| Crystal | Space group | System | Functional | Remark | N–host binding energy for a single guest atom [eV] | Partial atomic volume of a single added N atom [Å3] | net cell magnetic moment change ΔM for one added N atom [μB] |
|---|---|---|---|---|---|---|---|
| Lu₃Si₂ | #127 | nitrogen interstitial (Nᵢ) | r2SCAN | - | 3.26 | 2.6 | -0.92 |
| SrLaSc3RuSn2 | P4mm | interstitial N | r2SCAN | - | 4.39 | -2.9 | -0.60 |
| Al₁₆Hf₆Pd₇ | #225 | nitrogen interstitial (Nᵢ) | r2SCAN | - | 3.41 | -2.7 | 0.00 |
| Si₃Ti₃V₂ | #193 | nitrogen interstitial (Nᵢ) | r2SCAN | - | 4.14 | -2.0 | 0.29 |
| Ge₃Lu₃Y₂ | #193 | nitrogen interstitial (Nᵢ) | r2SCAN | - | 3.81 | -2.5 | 0.00 |
| HfNi₂Zr₂ | #127 | nitrogen interstitial (Nᵢ) | r2SCAN | - | 3.69 | 1.3 | 0.00 |
| L12 Al₃Ti | #221 | nitrogen interstitial (Nᵢ) | r2SCAN | - | 0.49 | 4.9 | 0.00 |
| Si₂Ti₃ | #127 | nitrogen interstitial (Nᵢ) | r2SCAN | - | 2.75 | 2.6 | 0.00 |
| Al₁₆CuPd₆Sc₆ | #225 | nitrogen interstitial (Nᵢ) | r2SCAN | - | 4.59 | -4.3 | -5.79 |
| Al₁₆Pd₇Sc₆ | #225 | nitrogen interstitial (Nᵢ) | r2SCAN | - | 4.58 | -4.1 | -6.64 |
| Er₄Mg₃Si₂ | #10 | nitrogen interstitial (Nᵢ) | r2SCAN | 4f moments left out | 3.85 | 0.7 | 0.00 |
| La3Si2 | P4/mbm | interstitial N | r2SCAN | - | 2.79 | 0.9 | 0.26 |
| Hf15Ga5Sn4 | Cmcm | interstitial N | r2SCAN | - | 3.82 | -3.3 | 0.00 |
| B₆InNi₂₀Sn₂ | #225 | nitrogen interstitial (Nᵢ) | r2SCAN | - | -1.81 | 11.8 | 0.00 |
| CrB-type GeY | - | nitrogen interstitial (Nᵢ) | r2SCAN | - | 1.01 | 7.1 | 0.00 |
| Ba3AcAl8 | Pmma | interstitial N | r2SCAN | - | 2.18 | 9.5 | 0.00 |